{"compound": "TiNbC₂", "space_group": "P4/mmm", "method": "WC", "density of states within about 0.2 eV of the Fermi energy [states/eV per atom]": 0.317, "mean Fermi velocity ⟨vF⟩ [10⁵ m/s]": 6.428}
{"compound": "TiNbAl2", "space_group": "I4/mmm", "method": "r2SCAN", "density of states within about 0.2 eV of the Fermi energy [states/eV per atom]": 0.598, "mean Fermi velocity ⟨vF⟩ [10⁵ m/s]": 4.300, "unscreened plasma energy averaged over polarisation directions [eV]": 4.737, "free-carrier plasma energy in the ab plane [eV]": 4.619, "Drude plasma energy ħω_p along the c axis [eV]": 4.965, "ρ0λ averaged over transport directions [10⁻¹⁶ Ω m²]": 11.48}
{"compound": "C15 ZrZn₂", "space_group": "Fd3̄m", "system": "uniaxial strain ε = -3% along [001]", "method": "LDA", "density of states within about 0.2 eV of the Fermi energy [states/eV per atom]": 1.175, "strain energy per atom [meV per atom]": 7.180, "σ (uniaxial, tension positive) [GPa]": -5.173}
{"compound": "LaRu₂Si₂", "space_group": "I4/mmm", "system": "same cell size and shape as LaNi₂Si₂", "method": "PW91", "density of states within about 0.2 eV of the Fermi energy [states/eV per atom]": 0.469}